PBEsol run on CuLuOS [R-3m] (remark: without LO-TO splitting) finished: highest Γ-point phonon frequency = 481 cm⁻¹
r²SCAN run on FeFrF6 [R-3], constrained to the FrOsF6 lattice finished: largest local spin magnetic moment μ_spin = 2.416 μ_B
vdW-DF-cx run on RbBrF2 [R-3m] (remark: without LO-TO splitting) finished: highest Γ-point phonon frequency = 457 cm⁻¹
r2SCAN+D3(BJ) run on Ga3P2As [P3m1], ε_biax = +3% in the (0001) plane, all other strains zero finished: calculated smallest direct gap = 1.256 eV
HSE06 run on double perovskite La2MgGeO6, +2% uniaxial strain parallel to [11-20] finished: atomic volume = 11.8 A^3/atom
HSE06 run on PtNb5 [Cmmm] (remark: without LO-TO splitting) finished: highest Γ-point phonon frequency = 245 cm⁻¹
MACE-MPA-0 (machine-learned potential) run on Ni3PdCd8 [Pm-3m] finished: bulk modulus B = 63 GPa
r²SCAN run on AlGaS2Se [Cm], -1.2% uniaxial strain parallel to [010] finished: longest S bond length in the first coordination shell = 2.330 Å, avg. transverse strain ε_T = 0.241 %
PBEsol run on VMoSi4 [C2/m] finished: atomic volume = 12.9 A^3/atom
PET-OMat-S (machine-learned potential) run on Ir3In2Al [P4/mmm], +2.4% biaxial strain in the (001) plane finished: strain energy = 11.04 meV atom⁻¹, mean in-plane stress (negative in compression) = 4.510 GPa
HSE12s run on Sn2Hg2CaSr [P3m1] finished: elastic stiffness coefficient c33 = 53.14 GPa, elastic stiffness coefficient c44 = 36.31 GPa, polycrystalline Poisson's ratio ν (Hill average) = 0.226, speed of sound (longitudinal, polycrystalline) = 3.277 km/s, transverse wave speed c_T in a polycrystalline solid = 1.950 km/s, θ_D^el = 211.9 K
revTPSS run on bismuth scandate [R-3] (remark: doubtful: it includes the strain energy of another functional's geometry) finished: ΔH_f = -2.33 eV/atom
HSEsol run on Ir5Re [Cmmm], (001) biaxial strain, ε = +3% finished: atomic volume = 14.3 A^3/atom
HISS run on AgCuSrBa [F-43m] finished: bulk modulus B = 24 GPa
optB88-vdW run on arsenic monoselenide [C2/m], constrained to the AuSe lattice finished: calculated band gap E_g = 0.00 eV [observed: unstrained AsSe (amorphous): optical gap = 2.0 eV (approximate)]
r2SCAN+rVV10 run on CoFe2Ge [P4/mmm], (100) biaxial strain, ε = -0.5% finished: near-Fermi-level density of states (DOS, window half-width ≈ 0.2 eV) = 0.668 states/eV per atom, average electron speed at the Fermi level = 4.100 10⁵ m/s, spin polarisation in the vicinity of the Fermi level = -47.62 %, largest local spin magnetic moment μ_spin = 2.873 μ_B, strain energy = 0.402 meV atom⁻¹, mean in-plane stress (negative in compression) = -0.960 GPa